Computed values

PBEsol predicts that LiIn3As2Te2 [P-4m2] has a hole conductivity effective mass (directional harmonic mean) of 0.124 m0, a G_VRH of 15.49 GPa, a Hill Young's modulus EH of 40.85 GPa, an elastic stiffness coefficient c11 of 72.74 GPa and an elastic stiffness coefficient c12 of 16.85 GPa.
r²SCAN predicts that Sc2CrMn2Fe [C2/m] (remark: doubtful) has a lowest Γ-point phonon frequency excluding acoustic modes (imaginary reported as negative) of 126.4 cm⁻¹.
HSE06 gives C49 HfSi2 [Cmcm] (+0.5% biaxial strain in the (010) plane) a N(E) within ~0.2 eV of EF of 0.242 states/eV per atom, an energy relative to the unstrained structure of 0.838 meV per atom and a mean in-plane stress σ∥ (positive = tensile) of 1.526 GPa.
PET-OMAD-S (machine-learned potential) predicts that In2S2Te [I41md] has an elastic stiffness coefficient c44 of 11.04 GPa, a Hill-averaged Poisson ratio of 0.246, a longitudinal sound speed in the polycrystalline material of 2.689 km s⁻¹, an aggregate shear-wave velocity VS of 1.560 km s⁻¹ and a ΘD (elastic) of 164.3 K.
PBEsol gives wurtzite beryllium telluride (+0.75% biaxial strain in the (11-20) plane) an energy relative to the unstrained structure of 0.866 meV per atom and a mean in-plane stress σ∥ (positive = tensile) of 1.015 GPa.
PBEsol predicts that CrB-type niobium monoboride (remark: without LO-TO splitting) has a highest Γ-point phonon frequency of 617 cm⁻¹.
PBEsol predicts that CaZn2Al [R-3m] has a N(E) within ~0.2 eV of EF of 0.441 states/eV per atom, an average electron speed at the Fermi level of 7.044 10⁵ m/s, a G_VRH of 28.59 GPa, a Hill Young's modulus EH of 72.35 GPa, an elastic stiffness coefficient c11 of 123.3 GPa and an elastic stiffness coefficient c12 of 38.35 GPa.
PBEsol predicts that Na2AlF5 [P4/mmm] (remark: without LO-TO splitting) has a highest Γ-point phonon frequency of 714 cm⁻¹.